{"compound": "CoNi2PtSi4", "space_group": "#6", "system": "cell parameters taken from PtPdNi2Si4", "method": "revPBE", "electronic density of states near the Fermi level (within about 0.2 eV) [states/eV per atom]": 0.350}
{"compound": "AsGa2In3Sb4", "space_group": "#160", "system": "-2.4% isotropic strain within the (0001) plane", "method": "SCAN", "remark": "doubtful", "electronic density of states near the Fermi level (within about 0.2 eV) [states/eV per atom]": 0.069}
{"compound": "CoTi", "space_group": "#164", "method": "PBEsol", "electronic density of states near the Fermi level (within about 0.2 eV) [states/eV per atom]": 1.353, "spin polarization P close to the Fermi level [%]": -41.68, "largest atomic spin magnetic moment [μ_B]": 1.809}
{"compound": "Fe3Co4", "space_group": "R-3m", "method": "PBEsol", "electronic density of states near the Fermi level (within about 0.2 eV) [states/eV per atom]": 1.587}
{"compound": "sodium nitride", "space_group": "#191", "system": "+1.12% shear deformation between [0001] and [1-100]", "method": "PBEsol", "remark": "doubtful", "electronic density of states near the Fermi level (within about 0.2 eV) [states/eV per atom]": 0.102}
{"compound": "INPt2", "space_group": "#115", "method": "RPBE", "electronic density of states near the Fermi level (within about 0.2 eV) [states/eV per atom]": 0.455, "average electron speed at the Fermi level [10⁵ m/s]": 2.424}
{"compound": "PdNi3", "space_group": "Cmmm", "system": "-1% uniaxial strain along [001]", "method": "PW91", "electronic density of states near the Fermi level (within about 0.2 eV) [states/eV per atom]": 1.649, "spin polarization P close to the Fermi level [%]": -79.57, "largest atomic spin magnetic moment [μ_B]": 0.771}
{"compound": "CCr2NNb2", "space_group": "#99", "system": "-1.5% isotropic strain within the (001) plane", "method": "LDA", "electronic density of states near the Fermi level (within about 0.2 eV) [states/eV per atom]": 0.369, "E_strain [meV atom⁻¹]": 11.49, "average of the two in-plane principal stresses (tension taken as positive) [GPa]": -11.75}
{"compound": "C4HfZr3", "space_group": "#123", "system": "+1% isotropic strain within the (001) plane", "method": "PW91", "electronic density of states near the Fermi level (within about 0.2 eV) [states/eV per atom]": 0.145}
{"compound": "FeGe2Mn5", "space_group": "#38", "method": "LDA", "electronic density of states near the Fermi level (within about 0.2 eV) [states/eV per atom]": 1.185, "spin polarization P close to the Fermi level [%]": 38.16, "largest atomic spin magnetic moment [μ_B]": 1.460}
{"compound": "N2NbTa", "space_group": "#59", "method": "r²SCAN", "electronic density of states near the Fermi level (within about 0.2 eV) [states/eV per atom]": 0.404}
{"compound": "Sn2Al", "space_group": "I4/mmm", "system": "-3% uniaxial strain along [110]", "method": "PBE", "electronic density of states near the Fermi level (within about 0.2 eV) [states/eV per atom]": 0.533, "uniaxial stress (tension positive) [GPa]": 0.325}